Calculated properties

Sc10Ti13N27 in C2/m by r²SCAN => bulk modulus B_0 196 GPa